Calculated properties

Mo_{i} in α-GaN (charge +3, spin 3/2, about Cs symmetry, nucleus: Ga with 4 N at 1.94 to 1.96 Å, 3.89 Å from the atom with the most spin) was studied in r2SCAN on HSE06 geometries, where its e²qQ/h for ⁶⁹Ga equals 10.4 MHz and its site spin magnetisation (Voronoi-cell integration) equals 0.013 electrons. The band of the symmetric C-H stretch of CH3 bonded to Ga (2 modes per cell) at the reacting site after the step O-SiMe3* + GaMe3 → O-GaMe2* + SiMe4 (earlier: SiMe3(NMe2) binds at O-H and loses NMe2 as HNMe2) on (101)-oriented alpha-cristobalite SiO2 with 4.9 Q3 Si-OH surface sites per nm² (1.6 nm² cell) was studied in DFT (PBEsol) (remark: such values missed their lab check in r2SCAN+rVV10; the product may have lower forms), where its intensity-weighted mean harmonic frequency equals 2961 1/cm.